r²SCAN predicts that Rb2YOs3O12 (No. 166) has a magnetic moment per atom of 0.10 μ_B/atom.
r2SCAN+U predicts that In3UBr6 (No. 14) has a magnetic moment per atom of 0.30 μ_B/atom.
r2SCAN+U gives CuV2Te2O10 (No. 2) a magnetic moment per atom of 0.00 μ_B/atom.
r2SCAN+U gives Fe3OF5 (No. 6) a magnetic moment per atom of 0.00 μ_B/atom.
r²SCAN gives ScMnCuSi2 (No. 119) a magnetic moment per atom of 0.66 μ_B/atom.
r²SCAN predicts that Sr8Mg2Au (No. 12) has a magnetic moment per atom of 0.07 μ_B/atom.
r²SCAN gives Ce2NpN4 (No. 55) a magnetic moment per atom of 0.43 μ_B/atom.
r2SCAN+U+rVV10 gives Rb2VBr4Cl2 (I4/mmm) a magnetic moment per atom of 0.00 μ_B/atom.
r²SCAN predicts that MoCr3N (Pm-3m) has a magnetic moment per atom of 0.00 μ_B/atom.
r²SCAN gives HfCoPdAl (No. 216) a magnetic moment per atom of 0.00 μ_B/atom.
r²SCAN gives Y3Fe6Al2 (No. 229) a magnetic moment per atom of 1.20 μ_B/atom.
r²SCAN gives MnSn4 (No. 139) a magnetic moment per atom of 0.72 μ_B/atom.
r2SCAN+U predicts that TlCrMoF6 (No. 15) has a magnetic moment per atom of 0.00 μ_B/atom.
r²SCAN gives MgFe3Rh4 (No. 47) a magnetic moment per atom of 1.71 μ_B/atom.
r²SCAN gives Ca2MnGe2 (C2/m) a magnetic moment per atom of 0.00 μ_B/atom.
r²SCAN gives GdRuIrSi2 (I-4m2) a magnetic moment per atom of 0.00 μ_B/atom.